| Crystal | Space group | System | Theory | Result |
|---|---|---|---|---|
| AuBa6Pd2Rh | R3 | - | r2SCAN | a-axis length 7.928 Å; c-axis length 21.56 Å |
| CuLa3Se7Si | P63 | Bi at the Se position (Bi(Se)) (site 2 of 3), 1/14 substitution | r2SCAN | a-axis length 10.83 Å; c-axis length 6.189 Å; mean dopant–nearest-neighbour distance 2.608 Å; volume change per atom 2.224 % |
| Co2CuNb | Fm-3m | - | r2SCAN | a-axis length 5.798 Å; volumetric mass density 9.350 g/cm³; ⟨dNN⟩ 2.510 Å; shortest interatomic contact 2.510 Å |
| Y4SnPTe2 | P2/m | - | r2SCAN | a-axis length 7.418 Å; length of lattice vector b 4.266 Å; c-axis length 7.517 Å |
| CuAs3O8 | C2/m | - | r2SCAN | a-axis length 8.058 Å; length of lattice vector b 5.256 Å; c-axis length 7.550 Å |
| PtTi3 | Pm-3n | In at the Ti position (In(Ti)), 1/24 substitution | r2SCAN | a-axis length 5.038 Å; average bond length at the dopant site (14 nearest neighbors) 2.967 Å; volume change per atom 0.909 % |
| M-yttrium niobate | - | Te at the Nb position (Te(Nb)), 1/8 substitution | HSE06 | a-axis length 7.037 Å; length of lattice vector b 10.99 Å; c-axis length 5.082 Å; average bond length at the dopant site (4 nearest neighbors) 1.936 Å; volume change per atom 0.696 % |
| AuCu2Zn | F222 | - | r2SCAN | a-axis length 5.352 Å; length of lattice vector b 5.359 Å; c-axis length 7.548 Å; volumetric mass density 11.95 g/cm³; ⟨dNN⟩ 2.673 Å; average nearest-neighbor distance around Zn (CN = 12) 2.675 Å |